Calculated properties

* gittinsite (CaO₇Si₂Zr): HSE06 (remark: doubtful) electron effective mass 2.21 m_e